First-principles data

Co3Pd in P-6m2 by PBEsol (remark: doubtful) → MAE per atom (> 0 for easy axis) 0.092 meV per atom, MCA energy density (+ easy axis, − easy plane) 1.278 MJ/m³
FePt6Ag in P4/mmm by PBEsol (remark: doubtful) → MAE per atom (> 0 for easy axis) 0.190 meV per atom, MCA energy density (+ easy axis, − easy plane) 2.064 MJ/m³
Co2NiPd in P4/nmm, on the lattice of Co2PtPd by LDA (remark: doubtful) → MAE per atom (> 0 for easy axis) -0.049 meV per atom, MCA energy density (+ easy axis, − easy plane) -0.634 MJ/m³
Fe6PtPd in Fm-3m, +1% uniaxial strain along [001] by PBEsol (remark: doubtful: the k-mesh, or the interpolation on it, may be too coarse) → MAE per atom (> 0 for easy axis) -0.012 meV per atom, MCA energy density (+ easy axis, − easy plane) -0.157 MJ/m³
CoAu7 in I4/mmm, on the lattice of CoPd7 by PBEsol (remark: doubtful) → MAE per atom (> 0 for easy axis) -0.061 meV per atom
FeIr2 in Fmmm by PBEsol (remark: doubtful) → MAE per atom (> 0 for easy axis) -0.083 meV per atom, MCA energy density (+ easy axis, − easy plane) -1.025 MJ/m³
CrAg5P in P4/mmm, with the lattice vectors of CrPd5P by PBEsol (remark: doubtful) → MAE per atom (> 0 for easy axis) -0.017 meV per atom, MCA energy density (+ easy axis, − easy plane) -0.183 MJ/m³
Mn4CoPtNi4 in P4/m by PBEsol (remark: not the ground state; doubtful) → MAE per atom (> 0 for easy axis) -0.045 meV per atom, MCA energy density (+ easy axis, − easy plane) -0.626 MJ/m³